{"compound": "Mg3P2", "space_group": "P-3m1", "observed": "Mg3P2 (Ia-3): formation enthalpy = -0.962 eV/atom (298 K)", "method": "PET-OMAD-S (machine-learned potential)", "enthalpy of formation [eV/atom]": -0.64}
{"compound": "LaMnSbO6", "space_group": "P312", "method": "DFT-r2SCAN", "enthalpy of formation [eV/atom]": -2.43}
{"compound": "CdMgGe₂As₄", "space_group": "I4̄, #82", "method": "optB88-vdW", "remark": "doubtful: it includes the strain energy of another functional's geometry", "enthalpy of formation [eV/atom]": -0.17}
{"compound": "Al₃InSb₃As", "space_group": "R3m, #160", "method": "SCAN+rVV10", "enthalpy of formation [eV/atom]": -0.22}
{"compound": "Ga4C2SSe", "space_group": "I-4", "method": "DFT-HSE06", "enthalpy of formation [eV/atom]": -0.20}
{"compound": "GaCuI₄", "space_group": "I4̄, #82", "method": "DFT-PBEsol", "enthalpy of formation [eV/atom]": -0.58}
{"compound": "HfTi₂N₃", "space_group": "Immm, #71", "method": "r2SCAN+D3(BJ)-ATM", "enthalpy of formation [eV/atom]": -1.96}
{"compound": "Na3Ag3SbAs", "space_group": "R3m", "method": "DFT-r2SCAN", "enthalpy of formation [eV/atom]": -0.34}
{"compound": "ordered Mg₀.₂₅Zn₀.₇₅Te", "space_group": "R3m, #160", "method": "MACE-MPA-0+D3(BJ) (machine-learned potential)", "enthalpy of formation [eV/atom]": -0.48}
{"compound": "Ir₃Mo", "space_group": "P6₃/mmc, #194", "method": "DFT-HSE06", "enthalpy of formation [eV/atom]": -0.39}
{"compound": "Au₂GeTe₃", "space_group": "Cmc2₁, #36", "method": "vdW-DF-cx", "remark": "doubtful: the cells may differ in a second way, such as a distortion that only some of them made, so their differences needn't come from the stated change", "enthalpy of formation [eV/atom]": 0.20}
{"compound": "In₂Al₂PAsSb₂", "space_group": "Fmm2, #42", "method": "MACE-MPA-0 (machine-learned potential)", "enthalpy of formation [eV/atom]": -0.23}
{"compound": "ZnP₂Te", "space_group": "R3m, #160", "method": "r2SCAN+D3(BJ)", "enthalpy of formation [eV/atom]": 0.05}
{"compound": "InScO₃", "space_group": "Pnma, #62", "method": "DFT-r2SCAN", "enthalpy of formation [eV/atom]": -2.72}
{"compound": "Ir₂CaBaGe₆", "space_group": "Amm2, #38", "method": "MACE-MPA-0 (machine-learned potential)", "enthalpy of formation [eV/atom]": -0.49}
{"compound": "AgY₂Mg", "space_group": "P4mm, #99", "method": "PET-OMat-S (machine-learned potential)", "enthalpy of formation [eV/atom]": -0.15}